First-principles data

* Al2Ni2Zn in P-3m1, no. 164: r²SCAN Ni–Zn nearest-neighbor distance 2.43 Å, Ni–Al nearest-neighbor distance 2.44 Å